DFT (r2SCAN) gives Os in P63/mmc (in shear on (0001) along [2-1-10], other stresses relaxed) (remark: past the first instability in r2SCAN) a bond length d of the most stretched Os–Os pair at a shear strain of 10.5% of 2.823 Å, a bond length d of the most stretched Os–Os pair at a shear strain of 12.2% of 2.854 Å, a bond length d of the most stretched Os–Os pair at a shear strain of 14% of 2.886 Å, a bond length d of the most stretched Os–Os pair at a shear strain of 15.6% of 2.916 Å, a bond length d of the most stretched Os–Os pair at a shear strain of 17.5% of 2.956 Å and a bond length d of the most stretched Os–Os pair at a shear strain of 21% of 3.036 Å.
DFT (r2SCAN) gives an O atom (bonded to 3 In; 3.63 Å from the defect) at interstitial H (charge -1; as a hydroxyl; nearest metals In at 2.4 Å, In at 2.5 Å, In at 2.7 Å, In at 2.9 Å and Ga at 3.2 Å) in amorphous phase of In-Ga-Zn-O with 10:1:1 cation stoichiometry (remark: such values missed their lab check; a learned potential made the glass; it may ionize in a larger cell; metals trap two of the electrons, and in HSE06 such forms are almost never as stable as charge +1; includes a lasting rearrangement of the glass) a ¹⁷O quadrupolar coupling constant C_Q of 3.30 MHz and an EFG asymmetry parameter η of 0.20.